Computed values

ordered ZnYCuAs1.5P0.5 (space group Cm) by PET-MAD-S 1.6 (machine-learned potential) => lowest optical phonon at the zone centre (negative if imaginary) 67.06 cm⁻¹
LiFeF6 (space group P312) by r²SCAN => lowest optical phonon at the zone centre (negative if imaginary) 129.5 cm⁻¹